DFT results

Ca2OCl2 (Cmmm)
functional: r²SCAN
V/N: 20.8 Å3/atom